According to SCAN+rVV10, half-Heusler ZrIrAs has a mean atomic volume of 19 Å³/atom.

At the M06-SX level, GaAl₂P₂As [P3m1] shows a computed band gap of 2.1 eV.